First-principles data

Crystal  Symmetry  Method  Remark  Result
MnInAlTe4  I-4  r2SCAN+rVV10  -  elastic constant (C11) 41.9 GPa; elastic constant (C12) 19.2 GPa; elastic constant (C13) 26.3 GPa; elastic constant (C33) 44.7 GPa; elastic constant (C44) 22.7 GPa; elastic constant (C66) 18.0 GPa
Mg3RhAu  Cmcm  r²SCAN  elastically unstable  elastic constant (C11) 170 GPa; elastic constant (C12) 62.9 GPa; elastic constant (C13) 33.6 GPa; elastic constant (C22) 89.1 GPa; elastic constant (C23) 63.5 GPa; elastic constant (C33) 171 GPa
NiIrCuGa  F-43m  r²SCAN  -  elastic constant (C11) 250 GPa; elastic constant (C12) 204 GPa; elastic constant (C44) 115 GPa
Fe2Ti3V(PO4)6  P1  r2SCAN+U  -  elastic constant (C44) 63.9 GPa; elastic constant (C55) 57.1 GPa; elastic constant (C66) 53.0 GPa; elastic constant (C14) -2.9 GPa; elastic constant (C15) -12.4 GPa; elastic constant (C16) -1.3 GPa
ScZrCu4Al2  P4/mmm  r²SCAN  -  elastic constant (C11) 222 GPa; elastic constant (C12) 62.4 GPa; elastic constant (C13) 105 GPa; elastic constant (C33) 180 GPa; elastic constant (C44) 80.3 GPa; elastic constant (C66) 38.9 GPa
Sc5VN6  C2/m  r²SCAN  -  elastic constant (C11) 417 GPa; elastic constant (C12) 116 GPa; elastic constant (C13) 90.4 GPa; elastic constant (C22) 440 GPa; elastic constant (C23) 97.2 GPa; elastic constant (C33) 452 GPa
SrPtF6  R-3  r²SCAN  -  elastic constant (C11) 24.6 GPa; elastic constant (C12) 7.9 GPa; elastic constant (C13) 14.6 GPa; elastic constant (C33) 38.2 GPa; elastic constant (C44) 19.7 GPa; elastic constant (C14) -6.8 GPa
YTa3O9  P1  r²SCAN  -  elastic constant (C45) -3.5 GPa; elastic constant (C46) -3.4 GPa; elastic constant (C56) 1.1 GPa